DFT results

c-BN, O–Si defect pair (O_N–Si_B), charge +1, spin 1/2, about Cs symmetry, nucleus: B with 4 N at 1.55 to 1.57 Å, 2.39 Å from the atom with the most spin, mean of 2 alike
functional: PBEsol on HSE06 geometries
remark: this charge is never the stable one; the sign means little, as η is near 1
quadrupole coupling eQVzz/h of ¹¹B: -0.23 MHz

bare rutile TiO2(110), ordered monolayer of the thiol C7H8S (R-SH → RS* + H*, R = benzyl, H* on a surface anion), 2.61 molecules per nm², 1 per cell
functional: BEEF-vdW on rev-vdW-DF2 geometries
remark: not checked against measurements; sensitive to the slab's thickness
reaction energy per molecule (from the uncoated surface and the gas, negative if favourable): -0.65 eV

Ru (No. 194), ordered alloy formed by replacing 1 out of every 16 Ru atoms with Cu, Ru15Cu (P-6m2), uncharged cell, stretched in the [0001] direction with all other strains free to relax
functional: DFT-r2SCAN
remark: run without spin, though a magnetic state lies lower at the highest stress
strain energy (at 1% tensile strain): 2.1 meV/atom
strain energy (at 2.5% tensile strain): 12.9 meV/atom
strain energy (at 5% tensile strain): 48.9 meV/atom
strain energy (at 7.5% tensile strain): 102.8 meV/atom
strain energy (at 8.8% tensile strain): 134.3 meV/atom
strain energy (at 10% tensile strain): 167.2 meV/atom

Si(110), with one H on each top Si atom, etch step (*Si)(*SiH)2SiI + I2(g) → (*Si)(*SiH)SiI2 + *SiHI (I2 breaking the Si-Si chain bond), 1.25 nm² cell
functional: HSE06-D3(BJ)//r²SCAN+rVV10
remark: its k-points omit Γ, so the gap may be too wide
calculated gap of the thin slab with its surface states (before the step): 2.50 eV
highest occupied level of the slab (before the step, relative to vacuum): -5.71 eV
lowest unoccupied level of the slab (before the step, relative to vacuum): -3.20 eV
calculated gap of the thin slab with its surface states (with the products adsorbed): 2.10 eV

amorphous InGaZnO4, reaction Ga-O + HBr → Ga-Br + H-O of one molecule with one Ga-O bond, at one 2 Å bond picked for a low transition state, with the attacked Ga bonded to 5 O, and the leaving O to 2 Ga and 2 In at angles of 93°, 100° and 121° to the bond
functional: r²SCAN+rVV10
remark: this method missed its lab check on reaction energies; a learned potential made the glass; other bonds change too; the search is unsure in glasses with a metal; the molecule falls apart with no barrier; the attacked bond doesn't fully break; includes a lasting rearrangement of the glass
free energy of reaction (each gas at 1 bar, 25 °C): -0.04 eV
free energy of reaction (each gas at 1 bar, 400 °C): 0.56 eV
free energy of reaction (each gas at 1 bar, 900 °C): 1.34 eV

aqueous hydrolysis of the Si–O bond in the Zr silicate model cluster SiF3-OZr(OH)3 with the assistance of H3PO4, explicit solvation by 3 further H2O, 1 mol dm⁻³ etchant, by an associative mechanism
functional: r²SCAN-D4/SMD//B3LYP-D4
remark: this method missed its lab check; the change with temperature is unreliable; the metal has fewer neighbors than in many solids, so may react far more easily than its film; the metal may hold too few waters; forms with a further bridge, which can be much lower, were left out
log10 of the Eyring rate per bond in s⁻¹ (80 °C, 1 mol/L of etchant): 7.5
log10 of the Eyring rate per bond in s⁻¹ (160 °C, 1 mol/L of etchant): 8.5

Hf–N bond cleavage in HfF3-NH2 (a cluster model of an oxidized hafnium nitride surface) by H3PO4 in aqueous solution, 1 M etchant, 3 more waters treated explicitly, bond from the metal to the incoming group forms first
functional: r²SCAN-D4/SMD//B3LYP-D4
remark: this method missed its lab check; includes the metal's uptake of water; the metal may hold too few waters
Gibbs energy of the reactant complex relative to the separated reactants (25 °C): -162.6 kJ/mol
Gibbs energy of the first transition state relative to the separated reactants (Hf-O forms, 25 °C): -136.3 kJ/mol
Gibbs energy of the intermediate relative to the separated reactants (with the bond whole and a new group other than water on the metal, 25 °C): -191.7 kJ/mol
Gibbs energy of the second transition state relative to the separated reactants (Hf-N breaks, 25 °C): -142.2 kJ/mol
Gibbs energy of the product complex relative to the separated reactants (25 °C): -214.9 kJ/mol

clean surface of Al2O3 in the amorphous phase, Cl atom (bonded to Zr; 1.7 Å above the adsorbate-free surface's top heavy atom) of intact adsorbed ZrCl4, 0.90 nm⁻² coverage
functional: HSE06 ΔSCF on r²SCAN+rVV10 geometries
remark: its lab check passed, but had no case like this; one small patch, and a learned potential made the glass; at best metastable, as a reacted form is lower
core-level Cl 2p3/2 binding energy (from the vacuum level of the adsorbate-free surface, calibrated to one measured line): 204.71 eV

MgO, N–Na defect pair (N_O–Na_Mg), charge 0, spin 1, about C2v symmetry, nucleus: O with 5 Mg at 2.02 to 2.12 Å and 1 Na at 2.22 Å, 3.08 Å from the atom with the most spin, mean of 4 alike
functional: DD-PBE0 on HSE06 geometries
isotropic ¹⁷O hyperfine coupling a: -1.68 MHz
axial ¹⁷O hyperfine coupling b (A∥ = a + 2b): -1.97 MHz
quadrupole coupling eQVzz/h of ¹⁷O: 1.13 MHz
net spin on the atom (in its Voronoi cell): 0.019 electrons

the reaction Rh(CH2CHCH2)(CO)2* → Rh(CH2CHCH2)(CO)* + CO* on Al/Rh-terminated RhAl(110) precovered with 4.0 Al(CH3) per nm², 1.01 nm² cell
functional: harmonic transition-state theory on r²SCAN+rVV10//rev-vdW-DF2
remark: the same calculation in rev-vdW-DF2 missed its lab check on clean surfaces' barriers
log10 of the backward rate constant in s⁻¹ (300 °C, per site at unit coverages): 3.4
log10 of the reaction probability per collision from the gas (300 °C, if the layer doesn't block it): 0.0

CH2CC* → CHCC* + H* on Al/Ru-terminated RuAl(110)
functional: RPBE//rev-vdW-DF2
remark: not checked against measurements
reaction energy (each species adsorbed separately): -0.06 eV

Ti(NMe2)4 adsorbed on bare rutile SnO2(110), coverage 0.78 per nm², reacted: split into TiC6H18N3 (on O and Sn) and C2H6N (on O), 1 Ti-N and 1 C-H bonds opened and 1 N-H bond formed
functional: RPBE-D3//r²SCAN+rVV10
remark: not checked against measurements; electrons probably enter the slab's conduction band, so it's sensitive to the cell and method; depends on the slab's thickness; other products may be lower
reactive adsorption energy from the gas (negative if exothermic): -3.24 eV